Computed values

Task: estimate the DFT-r2SCAN result for Y6Si2C in P21/c.
Answer: Y 4d electron count per atom (filled states) 2.0, barycentre of the filled part of the Y 4d band referenced to the Fermi energy -1.83 eV, Si 3p electron count per atom (filled states) 3.3, barycentre of the filled part of the Si 3p band referenced to the Fermi energy -2.18 eV, C 2p electron count per atom (filled states) 3.3 and barycentre of the filled part of the C 2p band referenced to the Fermi energy -2.28 eV

Q: What does r2SCAN+U give for CuO2Pt in #53?
A: The average Bader volume of Cu is 10.0 Å^3, the average Bader volume of Pt is 17.6 Å^3 and the average Bader volume of O is 9.8 Å^3.

Q: What does DFT-r2SCAN give for Al2O3 in #15?
A: The mean Bader charge on aluminum atoms is 2.58 e and the mean Bader charge on oxygen atoms is -1.72 e.

Task: estimate the DFT-r2SCAN result for F5K3Rb2 in #12.
Answer: energy above the convex hull 41 meV atom⁻¹, atomisation energy per atom 3.71 eV/atom and mass per unit volume 3.09 g/cm3

Q: What does DFT-r2SCAN give for Ni6Rh5Cu in Cmmm?
A: The saturation magnetization is 0.79 T and the degree of spin polarisation at the Fermi energy is -47 %.

Q: What does r2SCAN+U give for Ba2MoO6Sc in #136?
A: The valence band edge splitting ΔE_v between spin channels is 1.54 eV and the energy separation between the spin-up and spin-down conduction band minima is 0.53 eV.

Q: What does r2SCAN+rVV10 give for I6K2Re in #14?
A: The zz component of the K electric-field-gradient tensor in its principal axis system is -0.43 ×10²¹ V/m², the η_Q(K) is 1, the absolute value of the nuclear quadrupole coupling constant of potassium is 0.623 MHz, the frequency of the uppermost K NQR line is 0.359 MHz, the zz component of the Re electric-field-gradient tensor in its principal axis system is -1.44 ×10²¹ V/m² and the η_Q(Re) is 0.44.

Q: What does DFT-r2SCAN give for CuNNiSr2 in #123?
A: The wavelength of the reflectance dip is 570 nm and the reflectance at the dip is 44 %.

Q: What does DFT-r2SCAN give for AgAu2Ba2 in #127?
A: The 5d-projected local density of states at the Fermi level per eV per barium atom is 0.74, the 4d-projected local density of states at the Fermi level per eV per silver atom is 0.019 and the 5d-projected local density of states at the Fermi level per eV per gold atom is 0.031.

Q: What does DFT-r2SCAN give for Cr2HfMnS6 in #146?
A: The electron effective mass m* is 1.30 mₑ.

Task: estimate the DFT-r2SCAN result for Mg3OSc6 in #166.
Answer: density of states at the Fermi energy 0.85 per eV per atom

Task: estimate the r2SCAN+U result for AgCl6NpTl in #163.
Answer: net spin moment 0.33 μB per atom

Q: What does DFT-r2SCAN give for C8H24As6BiN2RbS12 in #148?
A: The r2SCAN E_g w/o SOC is 2.30 eV.

Q: What does r2SCAN+rVV10 give for AcAgS3Sr in #63?
A: The energy above the convex hull is 77 meV atom⁻¹, the atomisation energy per atom is 4.91 eV/atom, the mass per unit volume is 5.55 g/cm3 and the heat of formation with spin-orbit effects included is -1.875 eV/atom.

Task: estimate the DFT-r2SCAN result for Mg2Rh3Ti in #123.
Answer: ΔH_f -0.73 eV/atom

Q: What does DFT-r2SCAN give for Cu3Ga8W2 in #220?
A: The zz component of the W electric-field-gradient tensor in its principal axis system is -2.32 ×10²¹ V/m², the η_Q(W) is 0.00, the zz component of the Cu electric-field-gradient tensor in its principal axis system is -7.05 ×10²¹ V/m², the η_Q(Cu) is 0.07, the absolute value of the nuclear quadrupole coupling constant of copper is 37.5 MHz and the frequency of the uppermost Cu NQR line is 18.8 MHz.

Q: What does DFT-r2SCAN give for O6PaRb2U in #123?
A: The absolute value of the spin moment μ_S at the U site (SOC included) is 0.86 μ_B.

Q: What does DFT-r2SCAN give for GaZrSe in I4/mmm?
A: The average Bader volume of Ga is 19.3 Å^3, the average Bader volume of Zr is 14.3 Å^3 and the average Bader volume of Se is 24.0 Å^3.

Task: estimate the DFT-r2SCAN result for CuMg2O6W in #1.
Answer: effective electron mass at 7° to the a direction 7.8 mₑ and effective electron mass at 22° to the c direction 35 mₑ

Task: estimate the DFT-r2SCAN result for Nb2VMo3 in P4/mmm.
Answer: intraband plasma frequency 7.63 eV, rms Fermi velocity ⟨v_F²⟩^(1/2) 7.72 ×10⁵ m/s, ρλ 6.87 ×10⁻¹⁶ Ω m², minimum plasma frequency 6.93 eV, maximum Drude plasma frequency 7.96 eV and ρλ along the most favorable axis 6.35 ×10⁻¹⁶ Ω m²

Task: estimate the DFT-r2SCAN result for CuInIrMg in #216.
Answer: 5d-projected local density of states at the Fermi level per eV per iridium atom 0.67, 3d-projected local density of states at the Fermi level per eV per copper atom 0.099, 5s-projected local density of states at the Fermi level per eV per indium atom 0.064 and 5p-projected local density of states at the Fermi level per eV per indium atom 0.43

Q: What does DFT-r2SCAN give for RhSbSc in #216?
A: The unscreened Drude plasma energy is 4.38 eV, the first (lowest) plasmon energy is 1.33 eV, the width of the transparent region above the plasmon frequency is 0.20 eV, the absorptance averaged over the solar spectrum in the opaque limit is 56 %, the visible transmittance T_vis at a film thickness of 10 nm is 40 % and the average imaginary part of the interband relative permittivity (800–2500 nm) is 3.0.

Q: What does r2SCAN+rVV10 give for Cl6Cs2RbRh in #225?
A: The Cl 3p electron count per atom (filled states) is 5.6 and the mean energy of the filled chlorine 3p states measured from the valence band edge is -2.21 eV.

Q: What does DFT-r2SCAN give for BaCu4SbP2 in P4/mmm?
A: The unscreened Drude plasma energy is 4.10 eV, the smallest principal Drude plasma energy ħω_p is 2.81 eV, the first (lowest) plasmon energy is 13.21 eV, the −ε′/ε″ (633 nm) is 0.03, the absorptance averaged over the solar spectrum in the opaque limit is 51 % and the visible transmittance T_vis at a film thickness of 10 nm is 50 %.